hcp Ru in P63/mmc, (10-10) surface, 14.0 Å film by PBEsol → density of states N(E) averaged over approximately E_F ± 0.2 eV 1.230 states/eV per atom
Si3C in R3m, (11-20)-oriented surface, 6.6 Å film by WC → density of states N(E) averaged over approximately E_F ± 0.2 eV 0.329 states/eV per atom
zinc-blende tantalum(IV) carbide, (110)-oriented surface, 10.2 Å film by WC → density of states N(E) averaged over approximately E_F ± 0.2 eV 0.405 states/eV per atom
ordered In0.5Al0.5As in P-3m1, (10-10)-oriented surface, 13.3 Å film by r²SCAN+D4 → density of states N(E) averaged over approximately E_F ± 0.2 eV 0.397 states/eV per atom